We ran DFT (PBEsol) on monoclinic NiPdAg3 in P2/m, No. 10 and found that its density of states within about 0.4 eV of the Fermi level is 0.757 states/eV per atom, its highest zone-centre vibration of the computed cell is 239.1 cm⁻¹, its largest spin moment on one atom is 0.157 μB and its energy of mixing from Pd4Ni and Ag4Ni in the R-3m structure is -6.143 meV/atom.

When nine-layer rhombohedral RuBaO3 (-1.2% uniaxial strain along [11-20]) is calculated with DFT (PBEsol) (remark: doubtful: the average over energy may be far from the value at the Fermi level itself, and can even change the other way), the density of states within about 0.4 eV of the Fermi level is 0.586 states/eV per atom.

Measurements on unstrained MnO (Fm-3m) find an ordered moment of 5 μB (for Mn, neutron diffraction). When rhombohedral MnO in R3m, No. 160 (on the lattice of CoO) is calculated with DFT (PBEsol), the density of states within about 0.4 eV of the Fermi level is 0.312 states/eV per atom, the highest zone-centre vibration of the computed cell is 567.4 cm⁻¹ and the largest spin moment on one atom is 3.350 μB.

When trigonal Pt2Zr2Se7Te in P3m1, No. 156 (+1% uniaxial strain along [1-100]) is calculated with DFT (LDA), the density of states within about 0.4 eV of the Fermi level is 0.281 states/eV per atom.

We ran TM on trigonal Zr2W2S7Se in P3m1, No. 156 (on the lattice of W2Mo2S7Se) and found that its density of states within about 0.4 eV of the Fermi level is 0.327 states/eV per atom.

We ran DFT (PBEsol) on tetragonal Al2Co3Mn in P4/mmm, No. 123 and found that its density of states within about 0.4 eV of the Fermi level is 0.598 states/eV per atom, its spin polarisation near the Fermi level is 58.34 % and its largest spin moment on one atom is 2.574 μB.

When tetragonal AlIr2Sr2Si in P4mm, No. 99 is calculated with LAK, the density of states within about 0.4 eV of the Fermi level is 0.447 states/eV per atom.

We ran PBEsol+SOC on hexagonal VBe2 in P63/mmc, No. 194 (on the lattice of Be2Mo) and found that its density of states within about 0.4 eV of the Fermi level is 0.879 states/eV per atom.

When orthorhombic OsMn5V4 in Cmmm, No. 65 is calculated with DFT (r2SCAN) (remark: doubtful), the density of states within about 0.4 eV of the Fermi level is 0.665 states/eV per atom, the spin polarisation near the Fermi level is -20.05 %, the highest zone-centre vibration of the computed cell is 296.6 cm⁻¹, the largest spin moment on one atom is 3.449 μB and the energy of mixing from V2Mn3 and V2Os3 in the I4/mmm structure is -190.4 meV/atom.

When Ca6NiPd2In3 in Cmmm is calculated with hybrid DFT (HSE06), the density of states within about 0.4 eV of the Fermi level is 0.433 states/eV per atom, the highest zone-centre vibration of the computed cell is 207.9 cm⁻¹ and the energy of mixing from Ca2PdIn and Ca2NiIn in the P4/mmm structure is 2.854 meV/atom.

We ran HSE03+SOC on Ti6WMoC4 in R3m and found that its density of states within about 0.4 eV of the Fermi level is 0.583 states/eV per atom.

We ran hybrid DFT (HSE06) on orthorhombic Ag3Cu3Pt2La4 in Fmm2, No. 42 (remark: doubtful: it relaxed to a cell whose proportions differ from the given one's by over 8%) and found that its density of states within about 0.4 eV of the Fermi level is 0.550 states/eV per atom and its energy of mixing from La2PtCu3 and La2PtAg3 in the Pmm2 structure is 13.31 meV/atom.

When L11 CuNi in R-3m is calculated with DFT (r2SCAN) (remark: doubtful), the density of states within about 0.4 eV of the Fermi level is 0.957 states/eV per atom, the spin polarisation near the Fermi level is -38.18 % and the largest spin moment on one atom is 0.307 μB.

We ran BLYP on orthorhombic NbHfCo4Si4 in Cmmm, No. 65 and found that its density of states within about 0.4 eV of the Fermi level is 0.643 states/eV per atom and its energy of mixing from Co2HfSi2 and Co2NbSi2 in the I4/mmm structure is 1.099 meV/atom.

We ran hybrid DFT (HSE06) on orthorhombic VAl3Fe6Si2 in Cmmm, No. 65 and found that its density of states within about 0.4 eV of the Fermi level is 0.294 states/eV per atom.

We ran r2SCAN-L on tetragonal Fe2SrPAs in I4mm, No. 107 and found that its density of states within about 0.4 eV of the Fermi level is 0.705 states/eV per atom.

When tetragonal Cu4Zr6TiSc in I4mm, No. 107 (-2.4% biaxial strain in the (001) plane) is calculated with DFT (r2SCAN), the density of states within about 0.4 eV of the Fermi level is 0.685 states/eV per atom, the energy relative to the unstrained cell is 9.615 meV/atom and the mean in-plane stress, positive in tension is -3.334 GPa.

When Ge3TeSe8 in R-3m is calculated with hybrid DFT (HSE06), the density of states within about 0.4 eV of the Fermi level is 0.173 states/eV per atom.

We ran DFT (LDA) on monoclinic Pt3Ru6NbTa2 in C2/m, No. 12 (at 2 GPa) and found that its density of states within about 0.4 eV of the Fermi level is 0.741 states/eV per atom.

When orthorhombic CuPtTi4 in Cmmm, No. 65 is calculated with WC, the density of states within about 0.4 eV of the Fermi level is 0.850 states/eV per atom.

When trigonal NbW3Si2C6 in P3m1, No. 156 is calculated with DFT (PBEsol), the density of states within about 0.4 eV of the Fermi level is 0.467 states/eV per atom, the elastic constant C11 is 326.0 GPa, the elastic constant C12 is 139.0 GPa, the elastic constant C13 is 186.5 GPa, the elastic constant C33 is 433.4 GPa and the elastic constant C44 is -4.33 GPa.

We ran rev-vdW-DF2 on tetragonal Zr4Sc in I4/m, No. 87 and found that its density of states within about 0.4 eV of the Fermi level is 1.429 states/eV per atom.

We ran DFT (r2SCAN) on cubic RhNb3 in Pm-3n, No. 223 and found that its density of states within about 0.4 eV of the Fermi level is 0.821 states/eV per atom, its shear modulus (Hill average) is 94.44 GPa, its Young's modulus (Hill average) is 247.1 GPa, its elastic constant C11 is 405.3 GPa, its elastic constant C12 is 119.5 GPa and its elastic constant C44 is 71.15 GPa.

When cubic ordered CoSn1.5Ge0.5 in Pn-3m, No. 224 is calculated with hybrid DFT (HSE06), the density of states within about 0.4 eV of the Fermi level is 0.382 states/eV per atom, the highest zone-centre vibration of the computed cell is 235.6 cm⁻¹ and the energy of mixing from CoSn2 and CoGe2 in the Fm-3m structure is 49.59 meV/atom.